trigonal Ra3Sc2AmO9 (space group P-3m1)
functional: r2SCAN
computed lowest direct bandgap: 0.39 eV
computed band gap with SOC: 0.48 eV

monoclinic Zr2Pd3Au4 (space group C2/m)
functional: r2SCAN
remark: metallic, and in good metals electrons carry most of the heat
B/G: 3.20
longitudinal elastic wave velocity (v_l): 4.16 km s⁻¹
sound velocity v_T (shear mode): 1.95 km s⁻¹
Debye-averaged speed of sound: 2.20 km s⁻¹
T_D: 254 K
κ_min: 0.67 W/m-K

monoclinic NiPt3Si4 (space group P2_1/m)
functional: r2SCAN
principal component of the electric field gradient at the nickel site: -2.68 ×10²¹ V/m²
EFG asymmetry (Ni): 0.21
magnitude of C_Q(Ni): 10.5 MHz
highest-frequency Ni NQR line: 5.29 MHz

triclinic TlIn2AlF6 (space group P-1)
functional: r2SCAN
formation energy from the elements: -2.66 eV/atom

monoclinic KPr(SeO4)2 (space group P2_1/c)
functional: r2SCAN
remark: 4f levels left out
energy above the hull (EAH): 0.0 meV per atom
calculated density: 4.30 g/cm3

orthorhombic PdPtGe2 (space group Pmn2_1)
functional: r2SCAN
(ρλ)_max (worst transport axis): 20.5 ×10⁻¹⁶ Ω m²

RbV2AsO8 (space group P-3)
functional: HSE06
computed lowest direct bandgap: 4.30 eV
computed band gap with SOC: 4.20 eV

PuMgAsN (space group R-3m)
functional: HSE06
computed lowest direct bandgap: 0.51 eV